First-principles data

[DFT-HSE06] N dangling bond (backed by two Si) with added Cl near the interface of nitrided SiO2 on Si(001), 2.0 Å from interface 2 on the amorphous SiO₂ side (remark: one site in one model; shallow levels aren't counted; a lower structure may be missing): equilibrium charge state for any Fermi level position in the Si gap = 0.00 e
[DFT-HSE06] N DB (two Si backbonds) + Cl near the Si₄O₅N₂/Si(001) interface, 4.5 Å from interface 2 on the amorphous Si₄O₅N₂ side (remark: one site in one model; shallow levels aren't counted; a lower structure may be missing): equilibrium charge state for any Fermi level position in the Si gap = 0.00 e
[TASK] regular Si atom (as a self-trapping site) near the interface of HfO2/SiO2 on Si(001) (model 2), interface 3, second contact of SiO₂ with HfO₂, 2.3 Å into a-SiO₂, site coordinated by 4 O (remark: one site in one model; shallow levels aren't counted): equilibrium charge state for any Fermi level position in the Si gap = 0.00 e
[DFT-r2SCAN] vacant O site near the interface of the Hf₀.₅Zr₀.₅O₂/SiO₂ stack on the (001) face of Si, 1.6 Å into the amorphous SiO2 from interface 2, the first interface of SiO2 with Hf0.5Zr0.5O2, at a site bonded to 2 Si (remark: one site in one model; shallow levels aren't counted): equilibrium charge state for any Fermi level position in the Si gap = 0.00 e